Calculated properties

Within DFT (r2SCAN), BiMoN3 (space group No. 40) is found to have a volume per atom of 16 Å3/atom.
YRuIr (space group Imma) (-2.4% biaxial strain in the (001) plane) was studied in DFT (PBEsol), where its E_strain equals 15.14 meV per atom and its average in-plane stress (tensile positive) equals -5.851 GPa.